Computed values

r²SCAN predicts that Na6O(AsO4)Cl in F-43m, cubic has a calculated direct gap Eg^dir of 2.68 eV.
r²SCAN predicts that RbEu4F10 in I4/mmm, tetragonal has a μ0M of 1.25 T and a spin polarization ratio at the Fermi level of 100 %.
r²SCAN predicts that Au6ZnIn in P4/mmm, tetragonal has an imaginary part of the interband dielectric function at 0.5 eV of 30, an imaginary part of the interband dielectric function at 0.75 eV of 9.5, an imaginary part of the interband dielectric function at 1 eV of 6.1, an imaginary part of the interband dielectric function at 1.25 eV of 4.3, an imaginary part of the interband dielectric function at 1.5 eV of 5.6 and an imaginary part of the interband dielectric function at 2 eV of 9.2.
r²SCAN predicts that Ti3Pd2In3 in P-62m, hexagonal has a d ln M/d ln V of 1.81 and a bulk modulus under hydrostatic loading of 119 GPa.
r2SCAN+rVV10 predicts that BaTi8S16 in P-3m1, trigonal has an imaginary part of the interband dielectric function at 0.5 eV of 0.25, an imaginary part of the interband dielectric function at 0.75 eV of 0.49, an imaginary part of the interband dielectric function at 1 eV of 6.5, an imaginary part of the interband dielectric function at 1.25 eV of 6.3, an imaginary part of the interband dielectric function at 1.5 eV of 6.4 and an imaginary part of the interband dielectric function at 2 eV of 9.4.
r²SCAN predicts that PbSnTeO6 in P-31c, trigonal has a ΔHf of -1.43 eV atom⁻¹.
r2SCAN + spin-orbit coupling gives Γ phase (Fe4Zn9) a magnetic polarization J (spin only) of 0.68 T.
r²SCAN predicts that La3IrO7 in Cmcm, orthorhombic has an electron mass parallel to the c-axis of 1.6 m0, an electron effective mass along [100] of 8.4 m0 and an electron effective mass along [010] of 19 m0.
r²SCAN predicts that Ac2IrHg in R-3m, rhombohedral has a worst-axis resistivity scaling figure of merit ρ0 × λ of 18.6 ×10⁻¹⁶ Ω m².
r2SCAN+rVV10 gives C12H10ClF3O3 in P-1, triclinic an electron DOS effective mass of 14 m0, a Nc at 300 K of 1.3e+21 per cm³, an energy separation to the next conduction band of 0.19 eV, an effective mass (holes) of 30 m0, a hole density-of-states effective mass of 15 m0 and an effective density of states for holes at T = 300 K of 1.5e+21 per cm³.
r²SCAN predicts that Na2RuH6 in Cmcm, orthorhombic has a convex hull distance ΔE_hull of 67 meV atom⁻¹, an atomization energy per atom of 2.70 eV atom⁻¹ and a ρ_calc of 3.26 g/cc.
r²SCAN gives Ti4ZnIn3 in P4/mmm a D(EF) of 0.48 per eV per atom.